Task: estimate the LDA result for tetragonal LaYCu2Sb4 (P4mm) (uniaxial [100] strain of -1.2%).
Answer: DOS within ~0.2 eV of EF 0.295 states/eV per atom, ΔE vs. the undeformed cell 0.801 meV/atom and axial stress under uniaxial loading (tensile positive) -1.143 GPa

Q: What does PBE give for monoclinic LaYNb2O8 (C2) (uniaxial [010] strain of -0.5%)?
A: The lattice parameter along the a axis is 7.343 Å, the cell length b is 11.34 Å, the c is 5.232 Å, the crystal density is 5.587 g/cm^3, the ⟨dNN⟩ is 1.970 Å and the shortest bond length from La to its first coordination sphere is 2.463 Å.

Task: estimate the SevenNet-l3i5 (machine-learned potential) result for MgZn2O3 (P3m1) (+1.5% biaxial strain in the (0001) plane).
Answer: volume per atom 12.5 A^3/atom

Task: estimate the LAK result for rock salt HfC (Fm-3m).
Answer: volume per atom 12.7 A^3/atom